First-principles data

| Formula | Space group | System | Method | Remark | Calculated direct gap Eg,dir [eV] | experiment |
|---|---|---|---|---|---|---|
| AuCs2H5(100) | I4mm | slab thickness = 12.4 Å | HSE06 | - | 2.415 | - |
| SnZrTe4(110) | Imma | slab thickness = 8.4 Å | r2SCAN+SOC | doubtful: the gap is so narrow that the bands may be crossed or inverted | 0.100 | - |
| ZnTa2O6 | P42/mnm | (001) surface, 18.3 Å film | r2SCAN | - | 2.953 | bulk ZnTa2O6 (Pbcn): band gap = 4.36 eV |
| PtSnTi2Se8 | C2/m | - | EV93 | - | 0.403 | - |